| Compound | Space group | System | Functional | Remark | Result |
|---|---|---|---|---|---|
| MnSi2 | I4/mmm | (001) surface, 7.3 Å film | r2SCAN | - | density of states within about 0.2 eV of the Fermi energy 0.360 states/eV per atom; spin polarization near the Fermi level -38.67 %; maximum local spin moment 2.419 Bohr magnetons |
| (11-20) Mo2AlC surface | R3m | 7.5 Å film | LDA | - | density of states within about 0.2 eV of the Fermi energy 0.735 states/eV per atom |
| Ca2YZn3 | - | (110) slab, about 8 Å thick, with Sr for the outermost Ca | HSE06 | - | density of states within about 0.2 eV of the Fermi energy 0.744 states/eV per atom |
| La3Pd2Sn4 | C2/m | - | OFR2 | - | density of states within about 0.2 eV of the Fermi energy 0.542 states/eV per atom |
| YbNi4P2 | P42/mnm | (001) surface, 3.5 Å film | r²SCAN+rVV10 | - | density of states within about 0.2 eV of the Fermi energy 1.605 states/eV per atom |
| (100) MgRh2Zn2 surface | P4/mbm | 10.3 Å film | PBEsol | - | density of states within about 0.2 eV of the Fermi energy 0.473 states/eV per atom |
| NbVMo2 | Fm-3m | - | r2SCAN | - | density of states within about 0.2 eV of the Fermi energy 0.651 states/eV per atom; Fermi velocity averaged over the Fermi surface 6.839 10⁵ m/s |
| (001) Fe4Pd4Ni surface | I4/mmm | 5.4 Å film | HSE06 | doubtful: the run may have ended in a false, metastable or unconverged electronic or spin state | density of states within about 0.2 eV of the Fermi energy 0.307 states/eV per atom; spin polarization near the Fermi level -14.12 % |
| La3CoGa3Ge2 | P-62m | (10-10) surface, 18.6 Å film | PBEsol | - | density of states within about 0.2 eV of the Fermi energy 0.526 states/eV per atom; maximum local spin moment 0.000 Bohr magnetons; spin polarization near the Fermi level 3.48 % |
| MoPt3Ni3 | P63/m | (0001) surface, 10.7 Å film | vdW-DF2 | - | density of states within about 0.2 eV of the Fermi energy 0.947 states/eV per atom |
| (100) Nb2Au surface | P4/nmm | 6.7 Å film | r²SCAN+rVV10 | - | density of states within about 0.2 eV of the Fermi energy 1.009 states/eV per atom |
| (101) Ti5GeSb2 surface | I4/mcm | 6.9 Å film | HSE06 | - | density of states within about 0.2 eV of the Fermi energy 0.613 states/eV per atom |